Simulation summary

monoclinic Sc5Au3Ag2O10 in No. 12, nitrogen on the oxygen site (N_O); the study of a defect (r2SCAN, against HSE06's band edges, with one trapped carrier's self-interaction removed); defect formation energy at mid-gap under the most favorable growth conditions: 4.21 eV
monoclinic Ge7As6 in No. 12, indium on the germanium site (In_Ge); the study of a defect (r2SCAN, against HSE06's band edges); defect formation energy at mid-gap under the most favorable growth conditions: 0.92 eV
tetragonal AlInHgSiAs4 in No. 82, interstitial hydrogen atom (H_i); the study of a defect (r2SCAN, against HSE06's band edges); defect formation energy at mid-gap under the most favorable growth conditions: 1.26 eV
ScGaAl2N4 in Cmc21, C on N's site; the study of a defect (r2SCAN, against HSE06's band edges); defect formation energy at mid-gap under the most favorable growth conditions: 2.13 eV
Cu3PS4 in Pmn21, interstitial H; the study of a defect (r2SCAN+rVV10, against HSE06's band edges); defect formation energy at mid-gap under the most favorable growth conditions: 1.80 eV; ΔE_form(H_i, q = +1) at the VBM: 0.98 eV
orthorhombic MgYLaTeSe3 in No. 62, lithium on the magnesium site (Li_Mg); the study of a defect (r2SCAN, against HSE06's band edges, with one trapped carrier's self-interaction removed); defect formation energy at mid-gap under the most favorable growth conditions: 0.41 eV
tetragonal SnCuCsS3 in No. 124, nickel on the copper site (Ni_Cu); the study of a defect (r2SCAN, against HSE06's band edges); defect formation energy at mid-gap under the most favorable growth conditions: 0.77 eV
orthorhombic Hg4SeS3 in No. 31, interstitial hydrogen atom (H_i); the study of a defect (r2SCAN+rVV10, against HSE06's band edges); defect formation energy at mid-gap under the most favorable growth conditions: 0.43 eV
cubic Ga27AsN26 in No. 216, interstitial hydrogen atom (H_i); the study of a defect (r2SCAN, against HSE06's band edges); defect formation energy at mid-gap under the most favorable growth conditions: 1.70 eV
chalcopyrite BeSiAs2, interstitial hydrogen atom (H_i); the study of a defect (r2SCAN, against HSE06's band edges); defect formation energy at mid-gap under the most favorable growth conditions: 2.17 eV
Cu2BeGeS4 in I-42m, Cu vacancy; the study of a defect (r2SCAN+rVV10, against HSE06's band edges); defect formation energy at mid-gap under the most favorable growth conditions: 0.09 eV
tetragonal caesium azide, carbon on the nitrogen site (C_N); the study of a defect (r2SCAN+rVV10, against HSE06's band edges); defect formation energy at mid-gap under the most favorable growth conditions: 1.58 eV
hexagonal GaInTe2 in No. 186, interstitial hydrogen atom (H_i); the study of a defect (r2SCAN+rVV10, against HSE06's band edges); defect formation energy at mid-gap under the most favorable growth conditions: 1.44 eV
AgCu2TaSe4 in P-42m, interstitial H; the study of a defect (r2SCAN, against HSE06's band edges); defect formation energy at mid-gap under the most favorable growth conditions: 2.23 eV
orthorhombic CuAgSrTe2 in No. 62, interstitial hydrogen atom (H_i); the study of a defect (r2SCAN, against HSE06's band edges); defect formation energy at mid-gap under the most favorable growth conditions: 1.66 eV
rhombohedral SnCaTe2 in No. 166, interstitial hydrogen atom (H_i); the study of a defect (r2SCAN+rVV10, against HSE06's band edges); defect formation energy at mid-gap under the most favorable growth conditions: 1.56 eV
orthorhombic BeSi2CN2 in No. 36, vanadium on the beryllium site; the study of a defect (r2SCAN, against HSE06's band edges); defect formation energy at mid-gap under the most favorable growth conditions: 1.98 eV
monoclinic Ca2C3 in No. 12, nitrogen on the carbon site (N_C); the study of a defect (r2SCAN+rVV10, against HSE06's band edges); defect formation energy at mid-gap under the most favorable growth conditions: 0.04 eV
orthorhombic germanium disulphide, gallium on the germanium site (Ga_Ge); the study of a defect (r2SCAN+rVV10, against HSE06's band edges, with one trapped carrier's self-interaction removed); defect formation energy at mid-gap under the most favorable growth conditions: 0.35 eV
rhombohedral TiAlAcSrO6 in No. 160, interstitial gold atom (Au_i); the study of a defect (r2SCAN, against HSE06's band edges); defect formation energy at mid-gap under the most favorable growth conditions: 6.86 eV; interstitial incorporation energy of gold from its elemental phase, with the Fermi level at the centre of the band gap: 6.86 eV
rhombohedral ZnHoPO in No. 166, copper on the zinc site (Cu_Zn); the study of a defect (r2SCAN, against HSE06's band edges); defect formation energy at mid-gap under the most favorable growth conditions: -0.37 eV
rhombohedral AlInO3 in No. 148, interstitial hydrogen atom (H_i); the study of a defect (r2SCAN, against HSE06's band edges); defect formation energy at mid-gap under the most favorable growth conditions: 0.30 eV
rhombohedral RuTiO3 in No. 148, nitrogen on the oxygen site (N_O); the study of a defect (r2SCAN+rVV10, against HSE06's band edges); defect formation energy at mid-gap under the most favorable growth conditions: 1.84 eV
orthorhombic As4S36 in No. 21, phosphorus on the sulfur site (P_S); the study of a defect (r2SCAN+rVV10, against HSE06's band edges); defect formation energy at mid-gap under the most favorable growth conditions: 1.86 eV
BeCN2 in Cmc21, interstitial H; the study of a defect (r2SCAN+rVV10, against HSE06's band edges); defect formation energy at mid-gap under the most favorable growth conditions: 0.55 eV
tetragonal BeCdTe2 in No. 122, antimony on the tellurium site (Sb_Te); the study of a defect (r2SCAN+rVV10, against HSE06's band edges, with one trapped carrier's self-interaction removed); defect formation energy at mid-gap under the most favorable growth conditions: 0.21 eV
GeSi3C4 in I-42m, B on C's site; the study of a defect (r2SCAN+rVV10, against HSE06's band edges, with one trapped carrier's self-interaction removed); defect formation energy at mid-gap under the most favorable growth conditions: 2.06 eV
wurtzite beryllium telluride, interstitial hydrogen atom (H_i); the study of a defect (r2SCAN, against HSE06's band edges); defect formation energy at mid-gap under the most favorable growth conditions: 1.62 eV
trigonal Be4TeSe3 in No. 156, interstitial hydrogen atom (H_i); the study of a defect (r2SCAN+rVV10, against HSE06's band edges); defect formation energy at mid-gap under the most favorable growth conditions: 1.07 eV
tetragonal Mg2CuLiTe2I2 in No. 113, sodium on the magnesium site (Na_Mg); the study of a defect (r2SCAN, against HSE06's band edges, with one trapped carrier's self-interaction removed); defect formation energy at mid-gap under the most favorable growth conditions: 0.30 eV
orthorhombic Al3ScN4 in No. 65, interstitial copper atom (Cu_i); the study of a defect (r2SCAN, against HSE06's band edges); defect formation energy at mid-gap under the most favorable growth conditions: 5.17 eV; interstitial incorporation energy of copper from its elemental phase, with the Fermi level at the centre of the band gap: 5.17 eV
Ba3Sr9Bi4I4Br8 in P4/mmm, interstitial H; the study of a defect (r2SCAN, against HSE06's band edges, with one trapped carrier's self-interaction removed); defect formation energy at mid-gap under the most favorable growth conditions: 1.01 eV